Compound & Symmetry & System & Theory & Result \\
\hline
AlGeO3 & P-31m & - & PBEsol, with HSE06's band energies & electron weighted mobility μw (mobility × DOS mass^(3/2)) 45 cm²/(V s); electron mobility along [001] (tetragonal) or [0001] (trigonal or hexagonal) 140 cm²/(V s) \\
LiFe6Ge6 & P6/mmm & - & r2SCAN & net spin moment 0.00 Bohr magnetons per atom \\
InP3O9 & Cc & (010) surface & r2SCAN & VBM depth below vacuum 7.66 eV \\
tetragonal CuGaSiSe4 & No. 82 & - & HSE06 & computed Eg 2.63 eV \\